Calculated properties

Task: estimate the r2SCAN+D3(BJ) result for CaClI (space group C2/m).
Answer: frequency of the highest optical mode at Γ in the computed cell 262.8 cm^-1 and energy of mixing ΔE_mix (reference states: CaI2 and CaCl2, both in space group R-3m) 8.338 meV atom⁻¹